Calculated properties

compound & symmetry & functional & E$_{form}$ [eV/atom] \\
\hline
rhombohedral Mg$_{7}$CdO$_{8}$ & R$\bar{3}$m & MACE-MPA-0 (machine-learned potential) & -2.6 \\
Au2NiSn & P4/mmm & MACE-MPA-0 (machine-learned potential) & 0.0 \\